1. ZnPd2MgSc4 (R-3m): DFT (r2SCAN) product of resistivity and electron mean free path along the least favourable axis 16.3 ×10⁻¹⁶ Ω m²
2. Au3Ir3La8N (R-3m): DFT (r2SCAN) average Bader volume per La atom 24.7 Å3, average Bader volume per Ir atom 34.5 Å3, average Bader volume per Au atom 37.9 Å3, average Bader volume per N atom 17.6 Å3
3. Pt6Ni5Sb (Immm): DFT (r2SCAN) partial DOS of Ni 3d states at EF per eV and Ni atom 1.11, partial DOS of Pt 5d states at EF per eV and Pt atom 0.47, partial DOS of Sb 5s states at EF per eV and Sb atom 0.096, partial DOS of Sb 5p states at EF per eV and Sb atom 0.22
4. ZnRb4H6 (Cm): hybrid DFT (HSE06) theoretical minimum direct band gap 4.20 eV, theoretical SOC-corrected band gap 4.10 eV